Calculated properties

Y₂Mo₃O₁₂ (C2/c)
functional: DFT-r2SCAN
shear modulus: 34.5 GPa
Young's modulus (Y): 90.3 GPa
lateral contraction ratio ν: 0.31
ρ_calc: 4.80 g/cm³
bulk modulus −V(∂P/∂V): 77.7 GPa
elastic anisotropy index Aᵁ: 0.53
experiment: Y2Mo3O12 (tetragonal, P-421m): density 4.79 g/cm³

Mg₂CuIn (I4/mmm)
functional: DFT-r2SCAN
main component Vzz of the EFG tensor at Mg: 0.17 ×10²¹ V/m²
Mg-site field-gradient asymmetry parameter: 0.00
Mg quadrupolar coupling magnitude: 0.797 MHz
highest nuclear quadrupole resonance frequency of magnesium: 0.239 MHz
main component Vzz of the EFG tensor at Cu: 0.94 ×10²¹ V/m²
Cu-site field-gradient asymmetry parameter: 0.00

Tl2MnGeSe4 (I-42m)
functional: r²SCAN+rVV10
average QTAIM charge of Tl: 0.57 e
average QTAIM charge of Mn: 1.12 e
average QTAIM charge of Ge: 1.01 e
average QTAIM charge of Se: -0.81 e

RbCaCrO₄ (P2₁/m)
functional: r²SCAN+U shifted to the HSE06 gap
long-wavelength index of refraction: 1.78
ε∞: 3.17
n at 589 nm: 1.83
optical birefringence (λ → ∞): 0.063
589 nm birefringence: 0.054
E_onset (direct absorption, α = 1/μm): 2.49 eV

KEuSiSe₄ (P2₁/m)
functional: r²SCAN+rVV10
formation energy per atom: -1.31 eV per atom

Y₂Cr₄Zn₃C₃ (C2/c)
functional: DFT-r2SCAN
Y 4d orbital occupancy per atom: 2.3
Cr 3d orbital occupancy per atom: 5.1
centroid of the occupied Cr 3d PDOS (EF = 0): -2.18 eV
Zn 3d orbital occupancy per atom: 9.9
centroid of the occupied Zn 3d PDOS (EF = 0): -7.10 eV
C 2p orbital occupancy per atom: 3.3

LuNi₄Au (F4̄3m)
functional: DFT-r2SCAN
Au 5d orbital occupancy per atom: 9.6
centroid of the occupied Au 5d PDOS (EF = 0): -4.79 eV

C₁₂H₁₄O₂S (P2₁)
functional: r²SCAN+rVV10
energy above the convex hull: 178 meV atom⁻¹
crystal binding energy relative to isolated atoms: 4.77 eV per atom
ρ_calc: 1.45 g/cm³

Pt₃Bi₂Se₂ (I2₁3)
functional: DFT-r2SCAN
elastic constant C11: 111 GPa
elastic constant C12: 60.9 GPa
elastic constant C44: 9.8 GPa

K4TeO5 (I4)
functional: DFT-r2SCAN
energy above the convex hull: 0.0 meV atom⁻¹
crystal binding energy relative to isolated atoms: 3.59 eV per atom
ρ_calc: 3.38 g/cm³
SOC-corrected formation energy: -1.593 eV per atom

Zr2TiRu3 (P4/mmm)
functional: DFT-r2SCAN
mean interband ε″ (800–2500 nm): 27

K₂NaHoCl₆ (P2₁/c)
functional: r²SCAN+rVV10
remark: 4f levels left out
energy above the convex hull: 9 meV atom⁻¹
ρ_calc: 2.92 g/cm³

MnPd₃In (C2/c)
functional: DFT-r2SCAN
electronic density of states at the Fermi level N(EF): 0.34 per eV per atom

Pd₂RhSe₆ (C2/m)
functional: r²SCAN+rVV10
unscreened plasma energy of the conduction electrons: 2.57 eV
lowest unscreened intraband plasma energy over electric-field directions: 1.24 eV
ħω of the lowest plasmon: 20.14 eV
percentage of solar radiation absorbed by an opaque slab: 48 %
luminous transmittance of a 10 nm thick film: 24 %
bandwidth of hyperbolic dispersion: 0.00 eV

Pd₆AgSb (P4/mmm)
functional: DFT-r2SCAN
Fermi-level DOS including spin-orbit effects: 0.73 per eV per atom

LaAuSi₂ (Cmcm)
functional: DFT-r2SCAN
mean La Bader volume: 22.1 Å3
mean Au Bader volume: 24.0 Å3
mean Si Bader volume: 18.3 Å3